DFT results

amorphous SiO2 with 4.1 Si-CH3 per nm², C atom (bonded to 3 H and N; one of 2 alike) of intact adsorbed 1,3-dimethylimidazol-2-ylidene, coverage 0.69 per nm² / HSE06 ΔSCF on r2SCAN+rVV10 geometries (remark: its lab check passed, but had no case like this; one small patch, and a learned potential made the glass) / carbon 1s ionisation energy referred to the adsorbate-free surface's vacuum level after calibration against a single measured line: 291.32 eV